DFT results

[DFT-r2SCAN] am-InGaZnO₄, O atom (bonded to 3 In and 2 Ga; 3.95 Å from the defect) at interstitial H (charge -1; as a hydroxyl; nearest metals Zn at 2.4 Å, Zn at 2.5 Å, In at 2.6 Å, Zn at 3.0 Å and Ga at 3.4 Å) (remark: not checked against measurements; a learned potential made the glass; metals trap two of the electrons, and in HSE06 such forms are almost never as stable as charge +1; without the cell's charged background, about 0.2 eV higher per unit of positive charge; with the core hole its sign may differ): O 1s XPS binding energy shift (initial-state approximation) referenced to the mean of all O sites in the defect-free film = 0.51 eV, ΔE_B(O 1s, initial state) with respect to the same site in the defect-free cell = 0.06 eV